Simulation summary

* amorphous 3:2:1 indium-gallium-zinc oxide, O atom (bonded to 3 In; 2.87 Å from the defect) at an O vacancy (charge 0; the missing O was bonded to 2 In and 1 Ga; nearest metals In at 1.7 Å, In at 1.8 Å, Ga at 2.4 Å, In at 3.0 Å and Ga at 3.4 Å): r2SCAN (remark: not checked against measurements; a learned potential made the glass; with the core hole its sign may differ) initial-state contribution to the O 1s binding energy shift from the average over O atoms in the defect-free film -0.38 eV, initial-state O 1s core-level binding energy shift relative to the same atom in the defect-free structure 0.14 eV